Simulation summary

Si(100)-(2×1) with the dangling bond of every dimer atom saturated by one Br, surface Si atom (bonded to 3 Si, and to C of the adsorbate; 2.0 Å below the adsorbate-free surface's top heavy atom) beside reacted AlMe2Cl (split into CH3AlBrCl (with Br from the slab, with no bond to the surface) and CH3 (on Si)), adsorption density 0.85 nm⁻² / HSE06 ΔSCF on r²SCAN+rVV10 geometries (remark: its lab check passed, but had no case like this; other products may be lower) / Si 2p3/2 core-level binding energy (CLBE, from the surface's pre-adsorption vacuum level, aligned to one measured peak): 104.89 eV / ΔE$_{B}$(Si 2p3/2) relative to the substrate line: 0.07 eV
α-cristobalite SiO2(101) with 4.9 single silanols per nm², Si atom (in C4H13N2O3Si; bonded to H and 2 N, and to O of the surface) of the adsorbed product of the step O-SiH(NMe2)2* + O3 → O-SiH(NMe2)(NMeCH2-OOOH)* (earlier: SiH(NMe2)3 binds at O-H and loses NMe2 as HNMe2), coverage 0.61 per nm² / PBEsol ΔSCF on r²SCAN+rVV10 geometries (remark: its lab check passed, but had no case like this; the product may have lower forms) / Si 2p3/2 core-level binding energy (CLBE, from the surface's pre-adsorption vacuum level, aligned to one measured peak): 107.32 eV / ΔE$_{B}$(Si 2p3/2) relative to the substrate line: -1.08 eV